[r2SCAN] KLiSe [P4/nmm, No. 129]: energy separation ΔE to the next valence band = 0.00 eV
[r2SCAN] LaYRh2 [P4/mmm, No. 123]: colour parameter L* = 73, CIELAB a* = 3, colour coordinate b* = 0.00, C* = 3
[r2SCAN] SrFe2OSe2 [Pmmn]: elastic constant C44 = 21.9 GPa, elastic constant C55 = 26.9 GPa, elastic constant C66 = 24.6 GPa
[r2SCAN+rVV10 shifted to the HSE06 gap] ZrSeSBr2 [P-1, No. 2]: n(589 nm) at 15° from the a axis = 2.49, RI at 589 nm (vibration direction 42° from b) = 2.57, principal index of refraction at λ = 589 nm with vibration direction 27° from c = 2.59